We ran r2SCAN+rVV10 on tetragonal PaNSe (P4/nmm, tetragonal) and found that its K_0 is 137 GPa.
When orthorhombic KTlI2 (potassium thallium iodide) (Amm2, orthorhombic) is calculated with r2SCAN+rVV10, the K_0 is 16 GPa.
When K35F39 (P-1) is calculated with r2SCAN+rVV10, the K_0 is 23 GPa.
We ran DFT (r2SCAN) on SrMgNiH4 (P213) and found that its K_0 is 52 GPa.
When tetragonal CsBr2F (P4/mmm, tetragonal) is calculated with r2SCAN+rVV10, the K_0 is 21 GPa.
When hexagonal KBaBi intermetallic (P63/mmc, hexagonal) is calculated with r2SCAN+rVV10, the K_0 is 23 GPa.
When monoclinic Tb2NiMnO6 (terbium nickel manganese oxide) (P21/c, monoclinic) is calculated with r2SCAN+U, the K_0 is 196 GPa.
When trigonal Co4Al2O9 (cobalt aluminum oxide) (P-3c1, trigonal) is calculated with r2SCAN+U, the K_0 is 267 GPa.
We ran DFT (r2SCAN) on tetragonal Mg7O6(OH)2 (I4/mmm, tetragonal) and found that its K_0 is 139 GPa.
When orthorhombic thallium cadmium triiodide (Pnma, orthorhombic) is calculated with r2SCAN+rVV10, the K_0 is 23 GPa.
When hexagonal Hf3B4As (P-6m2, hexagonal) is calculated with DFT (r2SCAN), the K_0 is 215 GPa.
We ran DFT (r2SCAN) on trigonal Sc3ReAu2 intermetallic (P-3m1, trigonal) and found that its K_0 is 130 GPa.